According to GGA-PBEsol, CoNiO2 (C2/m) has a mean atomic volume of 8.8 Å3/atom.
According to PET-OMAD-S (machine-learned potential), rhombohedral MgCdHf2O6 (R3) has a mean atomic volume of 12.1 Å3/atom.
According to PBE+D3(BJ), trigonal Ga2SeS (P3m1) (at a pressure of 4.5 GPa) has a mean atomic volume of 20.7 Å3/atom.
According to PBE+D3(BJ), ZnPb3O4 (P4mm) (-0.5% uniaxial strain along [100]) has a reciprocal of the direction-averaged inverse hole effective mass of 1.926 mₑ, an elastic strain energy of 0.020 meV/atom and a σ (uniaxial, tension positive) of -0.040 GPa.